Compound	Space group	Theory	Result
Ta4Ru2N3	C2/m	DFT-PBEsol	formation energy per atom -0.70 eV per atom
Cs2AuBiI6	P4/mmm	DFT-r2SCAN	theoretical band gap Eg 0.00 eV